Relaxed structures from a DFT study of these cases:
- bis(ethylcyclopentadienyl)ruthenium adsorbed on a full inhibitor layer of 3-hexyne (bound by hexyne + H* → C6H11*; 2.8 per nm²) on Cu2O(100) with 5.6 bridging OH per nm² (a model of copper's native oxide)
- the reaction Ru(EtCp)2 → C14H17Ru* + H* (by C-H scission, and then H2O leaves to the gas; Ru(EtCp)2 = bis(ethylcyclopentadienyl)ruthenium) at a full inhibitor layer of 3-hexyne (bound by hexyne + H* → C6H11*; 2.8 per nm²) on Cu2O(100) with 5.6 bridging OH per nm² (a model of copper's native oxide)
- the reaction O-[C6H11]* + Ru(EtCp)2 → O-Ru(EtCp)* + [C6H11]EtCp (Ru(EtCp)2 = bis(ethylcyclopentadienyl)ruthenium) at a full inhibitor layer of 3-hexyne (bound by hexyne + H* → C6H11*; 2.8 per nm²) on Cu2O(100) with 5.6 bridging OH per nm² (a model of copper's native oxide)
- bis(ethylcyclopentadienyl)ruthenium adsorbed on a full inhibitor layer of 3-hexyne (bound by hexyne + H* → C6H11*; 2.8 per nm²), less one molecule per cell, on Cu2O(100) with 5.6 bridging OH per nm² (a model of copper's native oxide)
- the reaction Ru(EtCp)2 → C14H17Ru* + H* (by C-H scission, and then H2O leaves to the gas; Ru(EtCp)2 = bis(ethylcyclopentadienyl)ruthenium) at a full inhibitor layer of 3-hexyne (bound by hexyne + H* → C6H11*; 2.8 per nm²), less one molecule per cell, on Cu2O(100) with 5.6 bridging OH per nm² (a model of copper's native oxide)
- the reaction O-[C6H11]* + Ru(EtCp)2 → O-Ru(EtCp)* + [C6H11]EtCp (Ru(EtCp)2 = bis(ethylcyclopentadienyl)ruthenium) at a full inhibitor layer of 3-hexyne (bound by hexyne + H* → C6H11*; 2.8 per nm²), less one molecule per cell, on Cu2O(100) with 5.6 bridging OH per nm² (a model of copper's native oxide)

They can include metastable forms and reference structures, such as a clean host or a free molecule. Learned potentials proposed many of the starting structures, and made any amorphous part.

A slab (C19Cu64H44O40Ru), relaxed in r2SCAN+rVV10 with the first 56 atoms held:
168
Lattice="11.9648 0 0 0 11.9648 0 0 0 30" pbc="T T F"
H 2.984 0.804 6.008
H 8.967 0.816 6.012
H 5.975 3.802 6.002
H 11.955 3.81 6.005
H 2.991 6.791 6.003
H 8.97 6.787 6
H 5.982 9.79 6.003
H 11.963 9.783 6.015
O 5.976 2.989 6.521
O 11.957 2.994 6.521
O 2.989 5.976 6.522
O 8.971 5.975 6.521
O 5.98 8.975 6.521
O 11.962 8.967 6.53
O 2.984 11.954 6.526
O 8.966 11.963 6.525
Cu 1.565 0.014 7.71
Cu 4.402 0.014 7.711
Cu 7.549 0.019 7.712
Cu 10.384 0.017 7.71
Cu 1.411 3.013 7.706
Cu 4.558 3.011 7.706
Cu 7.394 3.013 7.707
Cu 10.54 3.014 7.707
Cu 1.57 6.001 7.707
Cu 4.406 5.999 7.709
Cu 7.552 5.999 7.706
Cu 10.388 6.001 7.708
Cu 1.416 8.988 7.714
Cu 4.563 8.997 7.707
Cu 7.397 8.995 7.708
Cu 10.542 8.988 7.713
O 5.975 0.001 8.656
O 2.984 2.989 8.651
O 8.967 2.991 8.653
O 5.98 5.982 8.652
O 11.962 5.983 8.652
O 2.992 8.972 8.655
O 8.968 8.971 8.656
O 11.957 11.963 8.655
Cu 2.983 1.487 9.713
Cu 5.978 1.505 9.71
Cu 8.969 1.488 9.714
Cu 11.959 1.503 9.708
Cu 2.985 4.491 9.708
Cu 5.98 4.481 9.716
Cu 8.97 4.493 9.71
Cu 11.96 4.482 9.714
Cu 2.989 7.469 9.715
Cu 5.978 7.486 9.708
Cu 8.969 7.469 9.718
Cu 11.961 7.485 9.71
Cu 2.986 10.476 9.71
Cu 5.977 10.463 9.717
Cu 8.969 10.476 9.71
Cu 11.958 10.46 9.715
O 2.922 0 10.807
O 0.006 2.988 10.783
O 6.031 2.989 10.786
O 2.941 5.981 10.771
O 8.928 5.981 10.795
O 0.101 8.969 10.798
O 5.954 8.965 10.8
O 8.983 11.962 10.782
Cu 1.522 2.981 11.824
Cu 1.447 5.919 11.834
Cu 4.456 5.928 11.79
Cu 7.488 8.939 11.824
Cu 7.464 11.939 11.811
Cu 4.453 11.955 11.815
Cu 4.547 2.909 11.856
Cu 7.52 3.012 11.862
Cu 10.483 3.01 11.857
Cu 7.433 5.942 11.878
Cu 10.421 5.965 11.868
Cu 10.575 8.932 11.881
Cu 4.469 9.05 11.895
Cu 10.459 11.911 11.869
Cu 1.44 11.963 11.898
Cu 1.544 9.069 11.955
O 3.034 2.93 12.88
O 9.006 3.069 12.945
O 5.901 5.836 12.906
O 11.931 5.911 12.91
O 9.016 8.921 12.859
O 5.958 11.935 12.858
O 3.031 9.18 13.048
O 11.919 11.877 12.977
Cu 0.184 7.555 13.731
Cu 8.94 1.441 13.806
Cu 6.203 1.539 13.783
Cu 2.97 4.525 13.796
Cu 3.005 7.513 13.84
Cu 6.087 10.326 13.763
Cu 8.911 10.488 13.818
Cu 11.682 1.526 13.86
Cu 11.807 4.363 13.889
Cu 8.881 4.635 13.904
Cu 5.941 7.362 13.919
Cu 8.872 7.399 13.868
Cu 11.938 10.313 13.944
Cu 2.389 1.646 14.003
Cu 5.98 4.352 14.008
Cu 3.519 10.47 14.309
O 2.78 6.005 14.802
O 6.201 8.885 14.935
O 8.735 11.954 14.938
H 4.297 0.673 15.105
O 6.276 2.851 15.083
O 11.546 2.955 15.056
O 8.702 6.035 15.108
O 0.23 8.866 15.084
O 1.789 0.599 15.398
H 7.188 2.883 15.404
H 7.774 6.063 15.39
H 5.469 8.931 15.565
H 9.42 11.961 15.617
H 0.314 2.874 15.68
C 4.004 11.767 15.713
Ru 4.485 5.859 15.77
C 2.623 11.806 16.035
H 0.656 6.774 16.129
C 11.4 8.488 16.142
H 10.905 6.409 16.235
H 10.482 10.336 16.24
H 6.019 11.226 16.183
C 11.686 7.081 16.614
H 7.778 9.668 16.624
C 10.507 9.336 16.673
H 1.509 10.137 16.715
C 5.079 11.397 16.719
H 7.11 4.93 16.91
C 6.124 5.305 17.141
H 5.625 1.447 17.246
H 4.899 3.438 17.208
H 6.414 7.516 17.211
H 4.85 10.456 17.227
C 2.009 11.007 17.156
H 0.192 0.208 17.31
C 4.952 4.507 17.335
C 5.755 6.665 17.323
H 3.848 8.739 17.293
C 8.243 9.864 17.593
H 8.456 10.936 17.645
C 3.873 5.374 17.711
C 4.357 6.726 17.681
H 9.255 7.976 17.73
C 5.307 0.533 17.752
H 2.511 7.744 17.802
C 9.516 9.038 17.756
H 2.797 10.629 17.807
H 2.857 5.076 17.934
C 3.567 7.947 17.994
C 0.992 11.815 17.957
C 11.834 6.896 18.127
H 4.392 0.751 18.31
H 0.37 5.949 18.337
H 1.459 0.717 18.431
H 7.519 9.635 18.38
H 6.085 0.252 18.465
H 10.877 6.878 18.644
H 0.463 7.7 18.567
H 0.55 11.193 18.737
H 9.94 9.23 18.752
C 3.769 8.42 19.434
H 4.812 8.689 19.614
H 3.149 9.291 19.653
H 3.502 7.631 20.14

A molecule (C13H20), relaxed in r2SCAN+rVV10:
33
C13H20
H 2.389 -1.461 -0.665
C 1.974 -0.958 2.096
C 2.103 0.021 0.928
C 1.766 -0.612 -0.381
C 0.794 -0.259 -1.227
C 0.578 -1.003 -2.517
C -0.728 -1.798 -2.542
H 0.941 -1.295 2.209
H 2.281 -0.493 3.035
H 2.595 -1.843 1.94
H 3.137 0.383 0.887
H 1.474 0.894 1.102
H 0.575 -0.287 -3.348
H 1.419 -1.68 -2.688
H -0.734 -2.551 -1.753
H -0.859 -2.303 -3.5
H -1.596 -1.152 -2.391
C -0.154 0.9 -0.968
C -0.98 0.879 0.301
C -1.728 -0.327 0.746
C -2.416 -0.176 2.095
C -0.921 2.105 0.867
C -0.044 2.967 0.086
C 0.443 2.282 -0.965
H -0.892 0.899 -1.788
H -2.469 -0.596 -0.018
H -1.034 -1.177 0.769
H -1.691 0.062 2.876
H -2.927 -1.096 2.377
H -3.156 0.626 2.073
H -1.436 2.412 1.767
H 0.177 3.998 0.329
H 1.12 2.637 -1.728

A slab (C32Cu64H62O39Ru), relaxed in r2SCAN+rVV10 with the first 56 atoms held:
198
Lattice="11.9648 0 0 0 11.9648 0 0 0 30" pbc="T T F"
H 2.984 0.804 6.008
H 8.967 0.816 6.012
H 5.975 3.802 6.002
H 11.955 3.81 6.005
H 2.991 6.791 6.003
H 8.97 6.787 6
H 5.982 9.79 6.003
H 11.963 9.783 6.015
O 5.976 2.989 6.521
O 11.957 2.994 6.521
O 2.989 5.976 6.522
O 8.971 5.975 6.521
O 5.98 8.975 6.521
O 11.962 8.967 6.53
O 2.984 11.954 6.526
O 8.966 11.963 6.525
Cu 1.565 0.014 7.71
Cu 4.402 0.014 7.711
Cu 7.549 0.019 7.712
Cu 10.384 0.017 7.71
Cu 1.411 3.013 7.706
Cu 4.558 3.011 7.706
Cu 7.394 3.013 7.707
Cu 10.54 3.014 7.707
Cu 1.57 6.001 7.707
Cu 4.406 5.999 7.709
Cu 7.552 5.999 7.706
Cu 10.388 6.001 7.708
Cu 1.416 8.988 7.714
Cu 4.563 8.997 7.707
Cu 7.397 8.995 7.708
Cu 10.542 8.988 7.713
O 5.975 0.001 8.656
O 2.984 2.989 8.651
O 8.967 2.991 8.653
O 5.98 5.982 8.652
O 11.962 5.983 8.652
O 2.992 8.972 8.655
O 8.968 8.971 8.656
O 11.957 11.963 8.655
Cu 2.983 1.487 9.713
Cu 5.978 1.505 9.71
Cu 8.969 1.488 9.714
Cu 11.959 1.503 9.708
Cu 2.985 4.491 9.708
Cu 5.98 4.481 9.716
Cu 8.97 4.493 9.71
Cu 11.96 4.482 9.714
Cu 2.989 7.469 9.715
Cu 5.978 7.486 9.708
Cu 8.969 7.469 9.718
Cu 11.961 7.485 9.71
Cu 2.986 10.476 9.71
Cu 5.977 10.463 9.717
Cu 8.969 10.476 9.71
Cu 11.958 10.46 9.715
O 2.965 0 10.807
O 8.98 0.002 10.782
O 5.983 2.984 10.776
O 11.829 2.988 10.769
O 2.978 5.988 10.791
O 8.988 5.978 10.792
O 0.049 8.97 10.795
O 6.044 8.964 10.809
Cu 4.447 2.992 11.775
Cu 1.401 3.081 11.75
Cu 7.595 8.984 11.834
Cu 4.486 11.883 11.83
Cu 7.478 11.936 11.844
Cu 10.457 0.047 11.876
Cu 1.496 0.074 11.909
Cu 7.437 3.103 11.888
Cu 10.378 3.136 11.892
Cu 7.486 5.911 11.856
Cu 1.483 6.007 11.868
Cu 4.469 6.035 11.874
Cu 10.463 5.986 11.89
Cu 1.533 9.043 11.885
Cu 4.542 9.027 11.886
Cu 10.55 8.996 11.904
O 2.921 3.209 12.756
O 11.948 0.105 12.946
O 5.98 5.887 12.914
O 3.033 9.144 12.943
O 5.974 11.829 12.903
O 8.9 3.355 12.952
O 11.96 5.965 12.955
O 9.068 8.974 12.969
Cu 8.889 7.145 13.461
Cu 5.786 1.491 13.732
Cu 8.901 1.614 13.676
Cu 5.685 4.308 13.826
Cu 2.948 4.751 13.777
Cu 6.287 10.259 13.828
Cu 8.942 10.598 13.811
Cu 11.581 1.677 13.853
Cu 6.375 7.366 13.903
Cu 0.081 7.559 13.865
Cu 2.952 7.574 13.883
Cu 0.048 10.491 13.873
Cu 11.71 4.446 13.956
Cu 2.242 2.2 14.108
Cu 2.951 10.617 14.106
Cu 8.28 3.823 14.665
O 8.9 0.165 14.846
O 5.214 2.837 14.854
H 3.909 0.679 14.99
O 2.868 6.123 15.037
O 6.727 8.835 14.95
O 0.199 9.028 14.999
O 11.251 3.06 15.074
H 8.118 0.224 15.41
O 1.591 1.375 15.619
H 5.801 2.887 15.63
C 3.421 11.842 15.566
H 11.892 2.915 15.784
H 6.237 8.809 15.779
H 10.324 10.572 15.917
H 5.215 10.716 15.885
H 4.455 7.843 15.958
C 2.203 0.368 16.116
C 3.587 5.992 16.199
C 11.563 8.93 16.238
H 3.627 3.874 16.29
H 1.215 4.639 16.278
C 7.751 3.518 16.421
H 0.435 6.999 16.44
C 4.408 11.146 16.495
C 4.412 6.966 16.61
C 10.621 9.799 16.627
H 9.298 1.965 16.921
C 3.283 4.709 16.914
H 5.945 4.729 16.942
H 0.908 10.892 16.916
H 5.59 0.927 17.004
H 9.242 6.862 17.034
H 2.215 8.714 17.039
H 3.934 10.298 16.994
C 0.215 7.862 17.082
C 8.406 2.502 17.219
C 6.642 3.96 17.236
C 1.794 4.544 17.202
H 8.07 10.676 17.231
H 8.083 8.916 17.328
C 1.538 11.702 17.302
H 11.114 4.958 17.36
C 5.029 0.138 17.51
H 11.825 1.099 17.513
H 1.591 3.561 17.632
H 6.299 6.853 17.596
H 3.852 4.655 17.843
H 11.474 7.525 17.836
C 1.499 8.325 17.766
C 8.418 9.827 17.828
H 1.434 5.303 17.897
C 9.405 6.284 17.934
C 5.243 7.008 17.856
H 2.288 11.223 17.932
C 9.942 9.844 17.958
H 4.261 0.628 18.116
C 0.674 0.69 18.115
C 10.409 5.28 18.111
H 5.495 9.161 18.051
H 5.715 11.586 18.187
Ru 8.473 4.374 18.297
H 1.98 7.495 18.286
H 1.264 1.523 18.503
C 7.731 2.33 18.473
C 6.625 3.241 18.477
H 4.992 6.171 18.512
H 1.282 9.106 18.498
H 10.229 10.762 18.487
C 5.125 8.317 18.636
H 10.262 9.01 18.588
H 7.937 9.884 18.807
H 4.09 8.531 18.911
H 0.235 0.167 18.965
C 8.664 6.379 19.153
H 7.658 0.369 19.29
H 11.573 3.066 19.278
H 5.905 3.363 19.274
H 7.844 7.053 19.347
C 10.293 4.746 19.437
H 9.192 1.186 19.482
C 8.109 1.34 19.53
H 5.718 8.275 19.552
C 11.185 3.723 20.061
C 9.209 5.432 20.073
H 0.988 4.984 20.181
H 10.599 3.091 20.735
C 0.381 4.354 20.834
C 7.701 1.746 20.94
H 6.615 1.813 21.034
H 8.868 5.263 21.084
H 8.115 2.725 21.19
H 1.029 3.589 21.267
H 0.009 4.982 21.646
H 8.052 1.02 21.675

A slab (C32Cu64H64O40Ru), relaxed in r2SCAN+rVV10 with the first 56 atoms held:
201
Lattice="11.9648 0 0 0 11.9648 0 0 0 30" pbc="T T F"
H 2.984 0.804 6.008
H 8.967 0.816 6.012
H 5.975 3.802 6.002
H 11.955 3.81 6.005
H 2.991 6.791 6.003
H 8.97 6.787 6
H 5.982 9.79 6.003
H 11.963 9.783 6.015
O 5.976 2.989 6.521
O 11.957 2.994 6.521
O 2.989 5.976 6.522
O 8.971 5.975 6.521
O 5.98 8.975 6.521
O 11.962 8.967 6.53
O 2.984 11.954 6.526
O 8.966 11.963 6.525
Cu 1.565 0.014 7.71
Cu 4.402 0.014 7.711
Cu 7.549 0.019 7.712
Cu 10.384 0.017 7.71
Cu 1.411 3.013 7.706
Cu 4.558 3.011 7.706
Cu 7.394 3.013 7.707
Cu 10.54 3.014 7.707
Cu 1.57 6.001 7.707
Cu 4.406 5.999 7.709
Cu 7.552 5.999 7.706
Cu 10.388 6.001 7.708
Cu 1.416 8.988 7.714
Cu 4.563 8.997 7.707
Cu 7.397 8.995 7.708
Cu 10.542 8.988 7.713
O 5.975 0.001 8.656
O 2.984 2.989 8.651
O 8.967 2.991 8.653
O 5.98 5.982 8.652
O 11.962 5.983 8.652
O 2.992 8.972 8.655
O 8.968 8.971 8.656
O 11.957 11.963 8.655
Cu 2.983 1.487 9.713
Cu 5.978 1.505 9.71
Cu 8.969 1.488 9.714
Cu 11.959 1.503 9.708
Cu 2.985 4.491 9.708
Cu 5.98 4.481 9.716
Cu 8.97 4.493 9.71
Cu 11.96 4.482 9.714
Cu 2.989 7.469 9.715
Cu 5.978 7.486 9.708
Cu 8.969 7.469 9.718
Cu 11.961 7.485 9.71
Cu 2.986 10.476 9.71
Cu 5.977 10.463 9.717
Cu 8.969 10.476 9.71
Cu 11.958 10.46 9.715
O 3.008 0 10.801
O 6.077 2.986 10.79
O 11.862 2.989 10.795
O 2.856 5.983 10.762
O 9.026 5.981 10.788
O 6.06 8.966 10.805
O 11.919 8.969 10.809
O 8.969 11.96 10.767
Cu 10.463 0.025 11.809
Cu 1.501 0.087 11.837
Cu 4.547 2.94 11.813
Cu 1.443 2.996 11.796
Cu 7.481 5.94 11.781
Cu 4.371 5.961 11.771
Cu 4.512 9.03 11.83
Cu 4.53 11.939 11.823
Cu 7.481 11.915 11.822
Cu 7.554 3.088 11.909
Cu 10.411 3.091 11.945
Cu 1.414 5.913 11.885
Cu 10.469 5.932 11.928
Cu 7.559 8.801 11.913
Cu 1.472 9.091 11.855
Cu 10.475 8.801 11.965
O 5.91 5.857 12.734
O 2.997 3.015 12.796
O 11.947 0.108 12.859
O 2.995 9.195 12.89
O 6.011 11.907 12.901
O 11.946 5.847 13.021
O 8.97 3.272 13.09
O 9.007 8.621 13.071
Cu 2.952 4.595 13.75
Cu 5.954 7.406 13.688
Cu 2.92 7.551 13.724
Cu 6.102 10.244 13.714
Cu 8.979 10.363 13.709
Cu 0.046 10.478 13.737
Cu 6.203 1.563 13.752
Cu 8.948 1.572 13.811
Cu 5.948 4.337 13.753
Cu 0.172 7.519 13.757
Cu 11.706 1.626 13.872
Cu 8.827 5.023 13.867
Cu 2.435 1.803 14.043
Cu 11.897 4.296 14
Cu 3.481 10.488 14.17
Cu 8.798 7.326 14.494
O 9.019 11.927 14.73
H 4.385 0.599 14.922
O 2.884 6.081 14.89
O 6.11 8.786 14.874
O 0.271 9.023 14.858
O 6.004 2.941 14.965
O 11.632 2.92 15.212
H 5.317 8.783 15.425
H 8.322 11.857 15.394
H 6.795 3.089 15.503
O 1.952 0.862 15.565
C 4.064 11.741 15.584
C 8.492 5.886 15.739
H 0.442 2.739 15.761
H 6.064 11.038 15.91
H 4.156 4.096 16.026
H 0.039 6.903 16.007
O 8.66 8.965 16.039
C 2.781 0.056 16.124
C 3.531 6.124 16.087
H 6.294 6.242 16.064
H 3.605 8.197 16.091
C 11.754 9.004 16.121
H 11.386 11.065 16.146
H 10.385 4.75 16.221
H 9.573 9.275 16.227
H 1.56 4.411 16.319
C 7.174 5.658 16.3
C 9.322 4.879 16.375
C 5.187 11.299 16.512
C 3.908 7.294 16.633
C 3.659 4.778 16.729
H 8.452 8.313 16.736
C 11.333 10.138 16.719
C 11.749 7.651 16.771
H 5.86 1.331 16.971
H 4.929 10.374 17.041
H 8.939 1.937 17.068
C 2.286 4.216 17.114
C 7.188 4.503 17.142
H 10.735 7.399 17.099
C 8.531 4 17.184
H 1.602 10.621 17.185
H 2.337 3.137 17.272
C 2.317 11.417 17.422
C 5.59 0.417 17.508
H 6.335 4.068 17.642
H 4.291 4.838 17.614
H 1.788 7.624 17.551
H 5.536 8.137 17.695
C 8.984 2.732 17.828
H 8.922 11.087 17.762
H 0.758 0.898 17.859
C 0.772 7.531 17.923
C 4.674 7.488 17.903
H 3.159 10.952 17.932
H 10.187 0.316 18.047
H 1.912 4.683 18.027
H 6.446 0.101 18.109
H 10.045 2.821 18.088
Ru 8.424 5.961 18.094
C 10.884 10.239 18.143
H 4.773 0.667 18.191
H 5.118 6.54 18.213
C 1.649 0.482 18.331
H 0.686 6.555 18.405
C 9.817 11.302 18.354
H 10.509 9.275 18.484
H 2.329 1.307 18.555
H 0.621 8.301 18.682
H 7.102 2.251 18.798
H 3.353 8.991 18.769
H 11.734 10.472 18.8
H 8.387 8.841 18.935
C 8.161 2.33 19.045
C 3.88 8.084 19.069
H 1.359 0.026 19.278
H 10.718 7.471 19.257
C 8.5 7.828 19.293
H 8.479 1.365 19.436
H 3.132 7.38 19.438
H 9.529 11.358 19.406
C 9.725 7.115 19.467
H 11.312 4.87 19.742
H 8.257 3.069 19.838
C 7.449 6.989 19.76
H 6.403 7.241 19.798
H 4.538 8.346 19.902
C 9.448 5.838 20.032
C 8.029 5.766 20.213
H 10.083 3.844 20.452
C 10.489 4.857 20.464
H 7.483 4.934 20.633
C 11.024 5.178 21.862
H 11.467 6.176 21.887
H 11.786 4.459 22.165
H 10.22 5.154 22.6

A slab (C32Cu64H62O39Ru), relaxed in r2SCAN+rVV10 with the first 56 atoms held:
198
Lattice="11.9648 0 0 0 11.9648 0 0 0 30" pbc="T T F"
H 2.984 0.804 6.008
H 8.967 0.816 6.012
H 5.975 3.802 6.002
H 11.955 3.81 6.005
H 2.991 6.791 6.003
H 8.97 6.787 6
H 5.982 9.79 6.003
H 11.963 9.783 6.015
O 5.976 2.989 6.521
O 11.957 2.994 6.521
O 2.989 5.976 6.522
O 8.971 5.975 6.521
O 5.98 8.975 6.521
O 11.962 8.967 6.53
O 2.984 11.954 6.526
O 8.966 11.963 6.525
Cu 1.565 0.014 7.71
Cu 4.402 0.014 7.711
Cu 7.549 0.019 7.712
Cu 10.384 0.017 7.71
Cu 1.411 3.013 7.706
Cu 4.558 3.011 7.706
Cu 7.394 3.013 7.707
Cu 10.54 3.014 7.707
Cu 1.57 6.001 7.707
Cu 4.406 5.999 7.709
Cu 7.552 5.999 7.706
Cu 10.388 6.001 7.708
Cu 1.416 8.988 7.714
Cu 4.563 8.997 7.707
Cu 7.397 8.995 7.708
Cu 10.542 8.988 7.713
O 5.975 0.001 8.656
O 2.984 2.989 8.651
O 8.967 2.991 8.653
O 5.98 5.982 8.652
O 11.962 5.983 8.652
O 2.992 8.972 8.655
O 8.968 8.971 8.656
O 11.957 11.963 8.655
Cu 2.983 1.487 9.713
Cu 5.978 1.505 9.71
Cu 8.969 1.488 9.714
Cu 11.959 1.503 9.708
Cu 2.985 4.491 9.708
Cu 5.98 4.481 9.716
Cu 8.97 4.493 9.71
Cu 11.96 4.482 9.714
Cu 2.989 7.469 9.715
Cu 5.978 7.486 9.708
Cu 8.969 7.469 9.718
Cu 11.961 7.485 9.71
Cu 2.986 10.476 9.71
Cu 5.977 10.463 9.717
Cu 8.969 10.476 9.71
Cu 11.958 10.46 9.715
O 2.975 0 10.797
O 6.061 2.987 10.781
O 11.899 2.99 10.786
O 2.912 5.982 10.771
O 8.98 5.98 10.795
O 6.096 8.966 10.813
O 11.917 8.97 10.814
O 8.925 11.96 10.766
Cu 10.421 0.004 11.802
Cu 1.457 0.068 11.819
Cu 1.471 3.04 11.795
Cu 4.534 2.988 11.795
Cu 4.404 6.038 11.821
Cu 7.462 5.975 11.837
Cu 4.481 11.91 11.831
Cu 7.424 11.89 11.801
Cu 7.534 3.108 11.887
Cu 10.438 3.101 11.909
Cu 1.447 5.973 11.868
Cu 10.446 5.956 11.904
Cu 7.583 8.812 11.946
Cu 4.561 9.014 11.856
Cu 1.479 9.079 11.863
Cu 10.486 8.82 11.998
O 11.906 0.07 12.844
O 3.015 3.088 12.809
O 5.915 6.013 12.838
O 3.022 9.16 12.882
O 5.965 11.844 12.897
O 8.98 3.273 13.019
O 11.946 5.948 12.965
O 9.026 8.613 13.129
Cu 6.083 1.532 13.69
Cu 8.919 1.582 13.73
Cu 5.888 4.406 13.719
Cu 11.745 1.638 13.802
Cu 2.954 4.656 13.785
Cu 0.198 7.585 13.771
Cu 2.933 7.561 13.791
Cu 6.164 10.245 13.814
Cu 8.959 10.343 13.765
Cu 11.962 10.455 13.755
Cu 2.509 1.723 13.908
Cu 0.065 4.374 13.9
Cu 8.86 4.963 13.877
Cu 6.108 7.518 13.852
Cu 3.541 10.373 14.218
Cu 8.825 7.282 14.484
O 8.844 -0.001 14.681
O 5.865 2.941 14.85
O 0.247 9.048 14.931
H 4.389 0.527 15.034
O 2.906 6.109 14.971
O 6.467 8.875 15.046
O 11.85 2.977 15.093
H 8.008 11.946 15.167
O 1.886 0.663 15.278
H 6.638 3.052 15.423
H 0.689 2.774 15.59
C 4.018 11.652 15.643
C 8.624 5.846 15.738
H 5.79 8.854 15.734
H 10.631 10.841 15.882
C 2.643 11.825 15.945
H 4.128 4.066 16.005
H 10.678 4.951 16.062
H 6.405 5.809 16.129
C 3.627 6.123 16.13
H 0.105 6.9 16.1
H 3.824 8.187 16.105
C 11.447 8.926 16.063
C 9.611 4.882 16.22
C 7.37 5.337 16.271
H 5.982 11.091 16.268
H 9.809 1.89 16.495
H 1.61 4.436 16.528
C 10.667 9.933 16.484
C 4.094 7.274 16.646
H 1.312 10.352 16.644
C 5.005 11.268 16.729
C 3.744 4.767 16.757
C 11.691 7.649 16.809
C 8.991 3.791 16.91
C 7.586 4.086 16.95
H 7.933 9.601 16.858
C 1.958 11.118 17.079
H 8.338 11.309 17.094
H 10.748 7.257 17.194
H 4.734 10.322 17.212
H 0.308 0.54 17.298
H 5.398 1.352 17.293
C 2.39 4.27 17.277
C 9.684 2.547 17.368
H 6.825 3.49 17.439
H 2.429 3.202 17.507
H 1.723 8.09 17.53
C 8.412 10.313 17.535
H 4.472 4.782 17.571
H 10.702 2.807 17.676
H 5.733 8.11 17.726
H 2.692 10.604 17.701
C 5.142 0.406 17.779
C 9.877 9.941 17.751
C 1.093 0.097 17.914
C 4.893 7.424 17.904
C 0.748 7.819 17.932
Ru 8.612 5.587 18.064
H 5.369 6.474 18.149
H 7.969 1.474 18.163
H 2.097 4.807 18.181
H 9.933 8.96 18.221
H 4.202 0.557 18.315
H 1.683 0.906 18.352
H 5.917 0.171 18.512
C 8.967 1.79 18.476
H 0.871 6.886 18.489
H 7.859 10.337 18.479
H 10.322 10.651 18.463
H 0.44 8.6 18.633
H 0.619 11.51 18.727
H 9.522 0.891 18.751
H 3.614 8.881 18.905
C 4.101 7.926 19.113
H 8.031 8.251 19.215
H 10.604 7.397 19.341
H 8.854 2.408 19.366
H 11.704 4.839 19.402
H 3.318 7.215 19.386
C 9.721 6.809 19.536
C 8.367 7.262 19.484
C 9.74 5.441 19.936
C 7.533 6.172 19.867
H 6.459 6.189 19.957
H 4.755 8.068 19.978
H 10.723 3.559 20.093
C 8.377 5.052 20.142
C 10.966 4.622 20.182
H 8.04 4.077 20.463
C 11.572 4.905 21.558
H 11.853 5.956 21.646
H 0.499 4.298 21.728
H 10.855 4.686 22.352
